DFT results

1. a-InGaZnO₄ (low density, 5.53 g/cc), O atom (bonded to 3 In and 1 Zn at 2.01 to 2.42 Å), defect-free, quenched sample 8: r2SCAN with semicore states (remark: such values missed their lab check; a learned potential made the glass) quadrupole coupling C_Q of ¹⁷O -2.03 MHz